Calculated properties

ordered Mg₀.₅Zn₀.₅Br₀.₇₅Cl₁.₂₅ in #1 by DFT (LDA) => formation energy referenced to the C2/m phases of MgZnCl₄ and MgZnBr₄ 9.138 meV per atom